Calculated properties

rev-vdW-DF2 gives the reaction CCC* → C2* + C* on Al-terminated D023-ZrAl3(110) (remark: the surface itself rearranges) a breaking C–C bond length in the transition state of 2.01 Å, an abs(ν_imag) at the TS, rigid slab of 388 cm^-1, a transition-state net Bader charge of the adsorbate of -4.20 e and a change in forward activation energy on including zero-point energy of -0.09 eV.
HSE06 at r2SCAN's lattice predicts that a hydrogen interstitial (H_{i}) in zincblende SeZn (charge -1, C2v symmetry, local vibrational mode: the 2nd highest of 3) (remark: the structure may be metastable in r2SCAN) has a harmonic frequency calculated in the 64-atom host supercell with one k-point of 1064 cm^-1.
HSE06 on r2SCAN geometries gives an In atom (bonded to 6 O; to 5 O without the defect; 2.70 Å from the defect) at interstitial H (charge -1; as a hydroxyl; nearest metals In at 2.5 Å, Zn at 2.6 Å, In at 2.7 Å, In at 2.7 Å and Zn at 2.8 Å) in amorphous InGaZnO_x (In/Ga/Zn molar ratio 1/2/1) (remark: such values missed their lab check, which had only other elements; a learned potential made the glass; it may ionize in a larger cell; metals trap two of the electrons, and in HSE06 such forms are almost never as stable as charge +1; includes a lasting rearrangement of the glass) a C_Q(¹¹⁵In) of 251 MHz.
B3LYP-D4/C-PCM gives TS3 for Ga–As cleavage by HF in the GaAs cluster model Ga(OH)2(H2O)-AsH2 in aqueous solution (2 further explicit waters, etchant at 1 mol/L, a path on which the metal first binds the new group; at this point: Ga-As breaks) a length of the Ga–As bond to the leaving group of 3.645 Å and an unsigned wavenumber of the imaginary mode of 51 cm^-1.
r2SCAN+rVV10 predicts that the reaction SiCl3* + H* → SiCl2* + HCl(g) (elimination from an adsorbed fragment; the group's Cl leaves with the other site's H) at two bonded surface atoms (Ge-SiCl3 and Ge-H) on Ge(110) surface with its remaining dangling bonds terminated by H (cell cross-section 1.36 nm² parallel to the surface) (remark: not checked against measurements; a state with two lone dangling bonds may have a lower, spin-polarized form) has an activation energy of 2.46 eV and an overall barrier height, largest energy difference between any state and a later, higher one, counting desorption of 2.46 eV.
r2SCAN on HSE06 geometries gives a pair made of sulfur on the oxygen site and strontium on the hafnium site (SO–SrHf) in monoclinic HfO2 (P21/c) (S = 1/2 center of charge +1 and roughly C1 symmetry, on the O site coordinated by 3 Hf at 2.08 Å on average) (remark: this charge is never the stable one) a summed spin population Σρ(Hf) of 0.01 electrons, a summed spin population Σρ(O) of 0.50 electrons, a summed spin population Σρ(S) of 0.47 electrons and a summed spin population Σρ(Sr) of 0.02 electrons.
DD-r2SCAN predicts that iridium on the gallium site (IrGa) in zincblende AsGa (M_tot = 1 μ_B at q = +1, M_tot = 2 μ_B at q = 0) (remark: the spin is unsure; such barriers missed their lab check, and real ones can be far lower) has a nonradiative electron capture barrier in the Marcus approximation, charge state +1 before capture of 0.85 eV and a Marcus barrier for hole capture in charge state 0 of 0.32 eV.
LC-ωPBE-D3(BJ)/SMD//B3LYP-D4 gives aqueous-phase scission of the indium–oxygen bond in In(OH)2(H2O)-OIn(OH)2(H2O) (a molecular model for In2O3) by HF (3 additional explicit water molecules, 1 M etchant, pathway in which the metal first binds the incoming group) (remark: this method missed its lab check; the change with temperature is unreliable; the metal has fewer neighbors than in many solids, so may react far more easily than its film; the metal may hold too few waters; ωB97M-V's barriers on metals are below measured ones; forms with a further bridge, which can be much lower, were left out) a per-bond log10 TST rate (rate in s⁻¹) for 1 M etchant at T = 80 °C of 7.4.
rev-vdW-DF2 gives the transition state of nitrogen in-diffusion at the Co–Si-terminated CoSi(100) surface (N coverage 1.3 atoms/nm², between the most stable surface site and the most stable subsurface site up to 2.15 Å deep) a maximum host-atom displacement Δr_max of 0.51 Å and an elastic energy of the host crystal of 1.93 eV.
rev-vdW-DF2 predicts that the band of the symmetric N-C stretch of CH3 bonded to N (one mode per cell) at the reacting site after the step SiMe3(NMe2) → SiMe3* + NMe2* on clean (110) surface of tungsten (cell covering 1.1 square nanometres) (remark: the product may have lower forms) has a d_avg of the bonds involved in the stretching mode of 1.478 Å.
rev-vdW-DF2//r2SCAN+rVV10 gives the reaction O-H* + WF6 → O-WF5* + HF (first ligand exchange) on hexagonal La2O3(0001) hydroxylated to 10.0 OH/nm² (cell cross-section 1.20 nm² parallel to the surface) (remark: r2SCAN+rVV10 missed its lab check on barriers; a higher saddle may lie on the way; other bonds change too) an apparent activation energy (TS relative to the separated reactants) of -1.90 eV and an activation energy of the reverse reaction starting from the adsorbed products of 0.80 eV.
DFT-r2SCAN predicts that an O atom (bonded to 2 Ga and 2 Zn at 1.89 to 2.21 Å) in a-Ga-Zn-O (cation ratio Ga:Zn = 1:2) (pristine, quenched model 7) (remark: such values missed their lab check; a learned potential made the glass) has a ¹⁷O quadrupolar coupling constant C_Q of -3.05 MHz and an asymmetry parameter of the nuclear quadrupole interaction of 0.18.
RPBE+D4 predicts that P at the Ru(0001)/bilayer graphene coincidence interface (1 solute per 0.82 nm², 13:16 surface-cell coincidence, twist 13.9°, graphene strain -1% and -1%) (remark: the same calculation in r2SCAN missed its lab check; an idealized interface, with no sites tried inside the graphene; its dispersion energy is unsure; its electronic state is unsure) has a W_sep(with solute) − W_sep(clean) per solute atom (Rice-Wang, solute on the graphene fracture surface) of 5.55 eV.
DFT-r2SCAN gives Hf migration by the vacancy mechanism in ZrB2 (P6/mmm) (on Zr's site, paired with a vacancy of Zr) a Bader charge on Hf at the saddle point of 1.69 e, a m_Hf at the TS of 0 Bohr magnetons, a transition-state relaxation volume of 1.7 Å3, a shortest Hf–B separation in the transition-state geometry of 2.24 Å and a shortest Hf–Zr separation in the transition-state geometry of 2.81 Å.
LAK + defect scattering theory gives a pair made of an oxygen interstitial and an aluminum monovacancy (O_{i}–V_{Al}) in Al2La (Fd-3m) (remark: not checked against measurements) a specific residual resistivity (dilute limit) of 50.9 μΩ cm per at.%.
transition-state theory on r2SCAN+rVV10 gives a Cl adatom on bare NiAl(110) (remark: this method missed its lab check on barriers) a site-to-site jump frequency per path along the second-easiest direction at 25 °C of 2.6e+10 s⁻¹ and a site-to-site jump frequency per path along the second-easiest direction at 100 °C of 7e+10 s⁻¹.
DFT-r2SCAN gives a pair made of nitrogen on the sulfur site and tantalum on the molybdenum site (NS–TaMo) in 2H-MoS2 (2H polytype, at the measured lattice, charge -1, Cs symmetry, local vibrational mode: the 3rd highest of 3) a harmonic wavenumber ν̃ of 533 cm^-1 and a harmonic LVM frequency (defect nitrogen as ¹⁵N instead of ¹⁴N) of 516 cm^-1.
PBEsol on r2SCAN geometries gives the recoil ejection of F from the surface of rearranged form of fluorinated wurtzite ZnO(10-10), with F (kick 25° from the outward normal at a random open azimuth to the outermost F, which has 2 F-Zn bonds to the surface, 1.34 nm² cell at 0 K) (remark: not checked against measurements) an unrelaxed binding energy of F (cost of removal as a neutral atom, all atoms fixed) of 5.54 eV.
r2SCAN+rVV10 gives polar orthorhombic Hf0.5Zr0.5O2 (space group Pca2_1) with 12.5% of the cations replaced by La and 6.25% by Mo (fully relaxed, one Hf13Zr13La4Mo2O64 SQS, lowest unconstrained polarization switching pathway found for 32 f.u.) (remark: not checked against measurements; the path passes a structure below both polar states; its saddle is one of uniform reversal) a polarisation switching barrier of 5.1 meV per formula unit.
ωB97M-V/SMD//B3LYP-D4 predicts that the TS for In-O bond breaking by H2O in the InCl2(H2O)-OIn(OH)2(H2O) cluster model of In2O3, in water (3 further explicit waters, in pure water, hydrolysis; at this point: In-O breaks) has an In-O Wiberg bond order (bond to the leaving group) of 0.06, an IAO charge on the central In atom of 1.32 e and a partial charge on the leaving oxygen from intrinsic atomic orbital analysis of -0.91 e.
DFT (LDA) gives Hf0.5Zr0.5O2:(Al,F) in the polar Pca2₁ phase, 6.25% cation-site Al and 3.12% anion-site F (zero external stress, one Hf15Zr15Al2O62F2 SQS supercell, one domain, index 1 for the long axis and 3 for the polar axis, pointing along P relative to fluorite) (remark: not checked against measurements) a d33 of -2.5 pm/V, a d31 of -2.7 pm/V, a d32 of -2.3 pm/V, a d15 of -3.3 pm/V, a d24 of 7.9 pm/V and an effective piezoelectric coefficient d33,f of a clamped film along c of -4.07 pm/V.
PBEsol on HSE06 geometries gives beryllium at a substitutional site (BeSi) in diamond cubic Si (Fd-3m) (charge -1, spin 1/2, about Cs symmetry, nucleus: Si with 1 Be at 2.33 Å and 3 Si at 2.35 to 2.36 Å, with the most spin) (remark: probably depends on the cell's size; the isotropic part lacks core polarization) a ²⁹Si isotropic hyperfine coupling constant of -59.7 MHz and an axial spin-dipolar term b of the ²⁹Si A-tensor (A∥ = a_iso + 2b) of -15.0 MHz.
HISS predicts that selenium on the oxygen site (SeO) in baddeleyite (O2Zr) (O site with 3 Zr ligands, mean bond length 2.09 Å, net spin moment 1 μB when the charge is +3 and 0 μB when it is +2) (remark: it has rearranged away from the named sites; one charge is never the lowest (negative U); such values missed their lab check) has a lattice relaxation energy in charge state +3, starting from the relaxed structure of charge state +2 of 1.05 eV, an electron–phonon coupling strength (Huang–Rhys factor) in charge state +3, from the geometry of charge state +2 of 26, an energy of the effective phonon mode at charge +3, 1D configuration coordinate for the +3/+2 transition of 33 meV, a lattice relaxation energy in charge state +2, starting from the relaxed structure of charge state +3 of 1.14 eV, an electron–phonon coupling strength (Huang–Rhys factor) in charge state +2, from the geometry of charge state +3 of 29 and an energy of the effective phonon mode at charge +2, 1D configuration coordinate for the +3/+2 transition of 33 meV.
ωB97M-V/SMD//B3LYP-D4 gives the first intermediate along the pathway for aqueous In–N cleavage by H3PO4 in InN modeled as the InCl2(H2O)-NHIn(OH)2(H2O) cluster (3 further explicit waters, etchant at 1 mol/L, a path on which the metal first binds the new group; at this point: with the bond whole and a new group other than water on the metal) an In-N Wiberg bond order (bond to the leaving group) of 0.43, an IAO charge on the central In atom of 1.29 e and a partial charge on the leaving nitrogen from intrinsic atomic orbital analysis of -1.00 e.
optB88-vdW//rev-vdW-DF2 predicts that CH3CH2I* → C2H5* + I* on Ru(0001) precovered with 0.6 cymene nm⁻² (1.59 nm² cell, cymene: p-cymene) (remark: the same calculation in rev-vdW-DF2 missed its lab check on clean surfaces' barriers) has an activation energy (Ea) relative to the adsorbed reactant state of 0.43 eV and a transition-state energy relative to the separately adsorbed products of 1.84 eV.
ωB97M-V/SMD//B3LYP-D4 with no outer waters predicts that the neutral complex [Zr(C4H4O5)(OH)2(H2O)2] in water (distorted pentagonal bipyramidal, singlet, ligand bound by 1 alcohol OH and 2 carboxyl O, protonated at coordinated alcohol O; ligand, in any protonation state: L-malate) has an E_HOMO of -10.277 eV, a lowest unoccupied molecular orbital (LUMO) energy (state may be diffuse) of 0.590 eV, an implicit-solvent free energy of solvation of -251.5 kJ/mol and a magnitude of the dipole moment of 17.91 D.
DFT-r2SCAN predicts that an O atom (bonded to 4 In; 3.04 Å from the defect) at an O vacancy (charge 0; the missing O was bonded to 4 In; nearest metals In at 1.5 Å, In at 2.2 Å, In at 2.2 Å, In at 2.5 Å and In at 3.7 Å) in amorphous In-Ga oxide (In:Ga = 3:1) (remark: such values missed their lab check; a learned potential made the glass) has a ¹⁷O quadrupolar coupling constant C_Q of -1.99 MHz and an asymmetry parameter of the nuclear quadrupole interaction of 0.69.
DFT-PBEsol predicts that polar o-HfO2 with 6.25% of the cations replaced by Ba and 3.12% of the O sites left vacant as compensation (epitaxially strained to the (111) plane of the polar phase at -2% biaxial strain, in its own lowest-energy orientation, single Hf30Ba2O62 SQS) (remark: not checked against measurements) has a short lattice constant of the pseudocubic cell of 4.978 Å, a pseudocubic lattice parameter bpc, with apc ≤ bpc ≤ cpc of 5.068 Å and a length of the longest pseudocubic cell edge of 5.235 Å.
LC-ωPBE predicts that an N dangling bond (backed by two Si) near the interface of Si3N4 on the polar faces of Al0.25Ga0.75N (1.8 Å into the amorphous Si3N4 from interface 2, the N face, (000-1), of Al0.25Ga0.75N against Si3N4, total charge 0, reaction: N• + H2 → N-H + H) (remark: one path at one site in one model; the dangling bond's spin starts on another atom; not checked against measurements) has a ΔE_rxn (separated reactants → separated products) of -0.33 eV.
DFT-r2SCAN predicts that a free-standing 0.8 nm thick (100) film of CuAl2 (I4/mcm) (8 atomic layers, both faces Al-terminated and cut 1.09 Å above the next Al layer, with 3.5 Cl atoms/nm² adsorbed in an ordered layer on the top face) (remark: not checked against measurements) has an E_ads per Cl atom (vs. ½ Cl2, negative = exothermic, ZPE excluded) of -2.52 eV.
DFT-r2SCAN gives an O atom (neighbours Ga at 1.87 Å (which has 3 O), In at 2.13 Å (5 O), Ga at 2.15 Å (5 O), In at 2.23 Å (5 O); 3.27 Å from the defect) at an O vacancy holding one H (charge 0; as H on metal; the missing O was bonded to 1 In and 2 Ga; nearest metals Ga at 1.7 Å, In at 1.9 Å, Ga at 2.3 Å, Ga at 3.3 Å and In at 3.4 Å) in amorphous In-Ga oxide (In:Ga = 1:5) (remark: not checked against measurements; a learned potential made the glass; this form is never the stable one in HSE06) a ¹⁷O Fermi contact term of -78.0 MHz, a ¹⁷O HFC tensor principal value of least magnitude of -66.0 MHz, a principal ¹⁷O hyperfine coupling constant of intermediate magnitude of -66.0 MHz and a ¹⁷O hyperfine principal value (largest in magnitude) of -103 MHz.
HISS gives H interstitial close to the Ge(111)/GeO2 interface (2.2 Å into the amorphous GeO2 from interface 1, bonded to 1 O at charge +1, bonded to 1 O at charge -1, Fermi level at the VBM of Ge, against H2 molecules) (remark: one site in one model; not checked against measurements) a defect formation energy in charge state +1 of -0.38 eV.